Simulation summary

| Crystal | Symmetry | Functional | Remark | ΔHf [eV/atom] | observed |
|---|---|---|---|---|---|
| rhombohedral Au₈SF₆ | R-3 | DFT-r2SCAN | - | -0.53 | - |
| tetragonal CaRuPtSi₂ | I-4m2 | DFT-HSE06 | - | -0.99 | - |
| tetragonal Ag₂PbSiTe₄ | I-42m | DFT-HSE06 | - | -0.20 | - |
| rhombohedral ScNbC₂ | R-3m | DFT-r2SCAN | - | -0.81 | - |
| orthorhombic NbWPt₂ | Pmmm | SevenNet-0 (machine-learned potential) | - | -0.46 | - |
| PbGeSi6 | R3m | DFT-HSE06 | doubtful: it includes the strain energy of another functional's geometry | 0.17 | - |
| tetragonal AgCuIn₂Se₄ | I-4 | DFT-r2SCAN | - | -0.54 | - |
| monoclinic Na₂LiVS₂Se₂ | P2 | DFT-PBEsol | - | -0.94 | - |
| Sb2Te3 | P21/m | PBEsol+D3(BJ) | doubtful: it includes the strain energy of another functional's geometry | 0.01 | Sb2Te3 (rhombohedral, R-3m): formation enthalpy -56.5 kJ/mol (298 K) |
| cubic NbRh₃ | Pm-3m | RPA@PBEsol | doubtful: it includes the strain energy of another functional's geometry | -0.55 | - |
| double perovskite Ba₂LuNbO₆ | - | DFT-HSE06 | - | -3.22 | - |
| tetragonal CaGaAlS₄ | P4/nbm | DFT-HSE06 | - | -1.40 | - |